Simulation summary

1. orthorhombic ordered Cd0.25Mg0.75Se [Pmm2]: HSE06+BSE median optical transition energy 5.214 eV
2. Ti4O4TeS3 [I4mm]: rev-vdW-DF2 median optical transition energy 2.377 eV
3. CuAu-I ordered In0.5Ga0.5As [P-4m2]: TASK median optical transition energy 4.626 eV
4. hexagonal Zn3S2Se [P6_3mc], P = 2 GPa: optB86b-vdW median optical transition energy 5.899 eV
5. SbGaO3 [Pnma], on the lattice of SbInO3: r2SCAN median optical transition energy 6.450 eV
6. tetragonal In4Al2Sb3As3 [P-4m2], biaxially strained by -2.4% in the (001) plane: r2SCAN median optical transition energy 3.856 eV, strain energy per atom 9.037 meV/atom, ⟨σ∥⟩ (tension positive) -2.069 GPa
7. tetragonal ordered AlP0.4As0.6 [I-4m2], P = 2 GPa: r2SCAN median optical transition energy 5.139 eV
8. trigonal ordered ZnS0.625Se0.25Te0.125 [P3m1], biaxially strained by +1.5% in the (0001) plane: LAK median optical transition energy 6.457 eV
9. tetragonal MgBeZn2S4 [I-42m]: r2SCAN median optical transition energy 7.231 eV
10. tetragonal CaSnN2 [P4/nmm]: HSE06+BSE median optical transition energy 5.480 eV
11. cubic Kr [Im-3m]: G0W0+BSE median optical transition energy 13.53 eV
12. Mg2PN3 [Cmc21], +1.5% uniaxial strain along [001]: r2SCAN median optical transition energy 9.871 eV, strain energy per atom 1.034 meV/atom, uniaxial stress (tension positive) 2.257 GPa